Compound	System	Method	Remark	Molecular adsorption energy (negative if bound) [eV]
a-HfO2 with a surface OH coverage of 6.7 per nm²	GeCl4 adsorbed, 1.19 nm² surface unit cell	ωB97M-V//r²SCAN+rVV10	not checked against measurements; one patch of a glass that a learned potential made	-1.32